First-principles data

TM gives a neutral Al interstitial in LaPt3Al2 [P6/mmm] (36-atom cell) an electronic density of states near the Fermi level (within about 0.4 eV) of 0.427 states/eV per atom.

r2SCAN-L gives BaGa$_{2}$Ge$_{2}$ [I4/mmm] a calculated energy gap of 0.00 eV.

PBE0-1/3 predicts that a neutral Te vacancy in Rb2NaLiTe2 [P-4m2] (24-atom cell) has a calculated highest occupied to lowest unoccupied eigenvalue gap of 2.006 eV.

HISS predicts that NaZr$_{2}$TiF$_{11}$ [C2/m] has a calculated largest gap near E$_{F}$ of 6.652 eV, a calculated highest occupied to lowest unoccupied eigenvalue gap of 2.973 eV and a largest atomic spin magnetic moment of 1.557 Bohr magnetons.